Crystal	Space group	Functional	Result
KNaSmTaO5	P4/nmm	r2SCAN	rms displacement at 298 K (K, c) 0.212 Å; rms displacement at 298 K (K, perpendicular to c) 0.123 Å; rms displacement at 298 K (Na, c) 0.093 Å; rms displacement at 298 K (Na, perpendicular to c) 0.092 Å; rms displacement at 298 K (Sm, c) 0.084 Å; rms displacement at 298 K (Sm, perpendicular to c) 0.069 Å
Ba6Re2ON6	R-3	r2SCAN	rms displacement at 298 K (Ba, c) 0.110 Å; rms displacement at 298 K (Ba, perpendicular to c) 0.101 Å; rms displacement at 298 K (Re, c) 0.088 Å; rms displacement at 298 K (Re, perpendicular to c) 0.077 Å; rms displacement at 298 K (O, c) 0.117 Å; rms displacement at 298 K (O, perpendicular to c) 0.111 Å
LiUO2(PO4)·4H2O	P4/n	r²SCAN+rVV10	rms displacement at 298 K (Li, c) 0.146 Å; rms displacement at 298 K (Li, perpendicular to c) 0.149 Å; rms displacement at 298 K (U, c) 0.112 Å; rms displacement at 298 K (U, perpendicular to c) 0.087 Å; rms displacement at 298 K (H, c) 0.186 Å; rms displacement at 298 K (H, perpendicular to c) 0.194 Å
TlFeSe2	C2/m	r²SCAN+rVV10	rms displacement at 298 K (Se, a) 0.155 Å; rms displacement at 298 K (Se, b) 0.140 Å; rms displacement at 298 K (Se, c) 0.161 Å
Mg2V3O8	C2/m	r²SCAN+U	rms displacement at 298 K (O, a) 0.077 Å; rms displacement at 298 K (O, b) 0.078 Å; rms displacement at 298 K (O, c) 0.076 Å
FeAl	P4/mmm	r2SCAN	rms displacement at 298 K (Fe, c) 0.094 Å; rms displacement at 298 K (Fe, perpendicular to c) 0.085 Å; rms displacement at 298 K (Al, c) 0.066 Å; rms displacement at 298 K (Al, perpendicular to c) 0.095 Å
CrHfNbO6	P42nm	r²SCAN+U	rms displacement at 298 K (O, c) 0.067 Å; rms displacement at 298 K (O, perpendicular to c) 0.075 Å
La5Ge2C2	Pbam	r2SCAN	rms displacement at 298 K (C, a) 0.138 Å; rms displacement at 298 K (C, b) 0.099 Å; rms displacement at 298 K (C, c) 0.091 Å
NiCrO(PO4)	C2/c	r²SCAN+U	rms displacement at 298 K (Ni, a) 0.062 Å; rms displacement at 298 K (Ni, b) 0.062 Å; rms displacement at 298 K (Ni, c) 0.069 Å; rms displacement at 298 K (Cr, a) 0.053 Å; rms displacement at 298 K (Cr, b) 0.054 Å; rms displacement at 298 K (Cr, c) 0.057 Å
MgSn2O5	Cmcm	r2SCAN	rms displacement at 298 K (Mg, a) 0.088 Å; rms displacement at 298 K (Mg, b) 0.074 Å; rms displacement at 298 K (Mg, c) 0.067 Å; rms displacement at 298 K (Sn, a) 0.059 Å; rms displacement at 298 K (Sn, b) 0.060 Å; rms displacement at 298 K (Sn, c) 0.059 Å
BaCu2As2	I4/mmm	r2SCAN	rms displacement at 298 K (Ba, c) 0.108 Å; rms displacement at 298 K (Ba, perpendicular to c) 0.097 Å; rms displacement at 298 K (Cu, c) 0.119 Å; rms displacement at 298 K (Cu, perpendicular to c) 0.140 Å; rms displacement at 298 K (As, c) 0.126 Å; rms displacement at 298 K (As, perpendicular to c) 0.110 Å
Ga2AlCrS6	C2/c	r2SCAN	rms displacement at 298 K (Ga, a) 0.087 Å; rms displacement at 298 K (Ga, b) 0.083 Å; rms displacement at 298 K (Ga, c) 0.082 Å; rms displacement at 298 K (Al, a) 0.091 Å; rms displacement at 298 K (Al, b) 0.088 Å; rms displacement at 298 K (Al, c) 0.083 Å